The La–Si complex (La_Al–Si_Al) in α-aluminum oxide (space group R-3c) (in the q = +1 charge state) was studied in r2SCAN meta-GGA, where its average Bader charge of 3 O atoms 1.5 Å from the defect center equals -1.62 e, its average Bader charge of 3 O atoms 2.8 Å from the defect center equals -1.57 e, its average Bader charge of 3 O atoms 2.9 Å from the defect center equals -1.66 e, its average Bader charge of 3 Al atoms 3.0 Å from the defect center equals 2.51 e, its average Bader charge of 2 O atoms 3.5 Å from the defect center equals -1.67 e and its average Bader charge of 3 O atoms 4.2 Å from the defect center equals -1.66 e.
Within r2SCAN meta-GGA, the Cl–Sc complex (Cl_O–Sc_Zr) in monoclinic zirconium dioxide (space group P21/c) (defect charge +2, O site with CN = 3, host d(O–Zr) = 2.05–2.16 Å) is found to have a net atomic charge from Bader analysis for one O atom 3.0 Å from the center of the defect of -1.35 e, a net atomic charge from Bader analysis for one Zr atom 3.1 Å from the center of the defect of 2.62 e, a net atomic charge from Bader analysis for one O atom 3.1 Å from the center of the defect of -1.31 e, a net atomic charge from Bader analysis for one O atom 3.2 Å from the center of the defect of -1.38 e, an average Bader charge of 2 O atoms 3.4 Å from the defect center of -1.32 e and a net atomic charge from Bader analysis for one O atom 3.5 Å from the center of the defect of -1.29 e.
Within r2SCAN on r2SCAN+rVV10 geometries, a surface O atom (bonded to H and Hf, and to In of the adsorbate; level with the adsorbate-free surface's top heavy atom) beside the adsorbed product of the step O-H* + InMe3 → O-InMe2* + CH4 on hydroxyl-terminated monoclinic HfO2 (-111) (terminal OH: 2.3 nm⁻², bridging OH: 2.3 nm⁻², H2O: 2.3 nm⁻²) (coverage = 0.76/nm2) (remark: the product may have lower forms) is found to have a Bader atomic charge q(O) in the electronic ground state of -1.32 e and a Bader charge on O in the core-hole state, including the charge of the hole of -0.84 e.
The Y–Y complex (Y_Hf–Y_Zr) in ordered Hf0.5Zr0.5O2 (space group Pc) (polar o-phase, (001) planes stacked Hf/Zr/Hf/Zr, q = 0) was studied in r2SCAN meta-GGA, where its net atomic charge from Bader analysis for one O atom 3.1 Å from the center of the defect equals -1.34 e, its average Bader charge of 2 O atoms 3.5 Å from the defect center equals -1.33 e, its net atomic charge from Bader analysis for one O atom 3.9 Å from the center of the defect equals -1.33 e, its net atomic charge from Bader analysis for one O atom 4.0 Å from the center of the defect equals -1.36 e, its average Bader charge of 2 O atoms 4.1 Å from the defect center equals -1.33 e and its net atomic charge from Bader analysis for one O atom 4.7 Å from the center of the defect equals -0.75 e.